## BeGeSb2 (space group I-42d)
LC-ωPBE+SOC results
calculated smallest valence-to-conduction band gap at the same k-point: 4.677 eV

## intermetallic ScCdNi₄ (space group F4̄3m)
DFT-PBEsol results
lowest q = 0 optical phonon frequency ν_opt (minus sign if imaginary): 132.0 cm⁻¹

## AgHS (space group Aem2), biaxially strained by +1.5% in the (100) plane
GW (G₀W₀@PBEsol) results
calculated smallest valence-to-conduction band gap at the same k-point: 3.759 eV

## intermetallic NbTa₃ (space group P4/mmm), lattice fixed to that of NbMo₃
DFT (LDA) results
average DOS within approximately ±0.2 eV of the Fermi level: 1.172 states/eV per atom
mean Fermi velocity ⟨v_F⟩: 5.952 10⁵ m/s

## Zr2N (space group I41/amd), +3% biaxial strain in the (001) plane
DFT (r2SCAN) results
length of lattice vector a: 4.658 Å
length of lattice vector c: 9.410 Å
volumetric mass density: 6.391 g/cm^3
average nearest-neighbor distance ⟨d_NN⟩: 2.206 Å
minimum first-shell distance around N: 2.206 Å
d_max from N to its first coordination shell: 2.334 Å

## CuIrSnS4 (space group Imma)
DFT (r2SCAN) results
atomic volume: 18.8 Å^3/atom

## MgCd2Hg2S5 (space group R3m)
DFT-PBEsol results
atomic volume: 24.5 Å^3/atom

## scandium copper manganese germanide ScCuMnGe₂ (space group I4̄m2), lattice fixed to that of YCuMnGe₂
hybrid DFT (HSE06) results
remark: doubtful
lowest q = 0 optical phonon frequency ν_opt (minus sign if imaginary): 71.44 cm⁻¹

## intermetallic InAuSn (space group I4/mmm)
DFT (r2SCAN) results
remark: without LO-TO splitting
highest Γ-point phonon frequency: 155 cm⁻¹

## cesium lead zinc sulfide Cs₂PbZn₂S₄ (space group C2/m)
hybrid DFT (HSE06) results
calculated smallest valence-to-conduction band gap at the same k-point: 2.618 eV

## strontium tin telluride Sr₄SnTe₅ (space group I4/mmm), [001] axis strained uniaxially by -1.5%
WC results
calculated electronic band gap: 0.87 eV

## AlB₂As₂Sb (space group Imm2)
PET-OMAD-S (machine-learned potential) results
remark: without LO-TO splitting
highest Γ-point phonon frequency: 641 cm⁻¹

## ZrV5C6 (space group P4/mmm)
PET-MAD-S 1.6 (machine-learned potential) results
ΔH_f: -0.55 eV/atom

## magnesium metagermanate (space group R32)
PET-OMAD-S (machine-learned potential) results
Hill shear modulus: 96.65 GPa
Young's modulus E in the Hill approximation: 246.1 GPa
C11: 311.5 GPa
C12: 125.4 GPa
C13: 106.3 GPa
C33: 327.3 GPa

## intermetallic SrCo₃Ga₂ (space group P6/mmm), lattice fixed to that of SrIr₃Ga₂
DFT (LDA) results
calculated electronic band gap: 0.00 eV

## intermetallic ZrPtSn (space group P6̄2m)
DFT (r2SCAN) results
remark: without LO-TO splitting
highest Γ-point phonon frequency: 202 cm⁻¹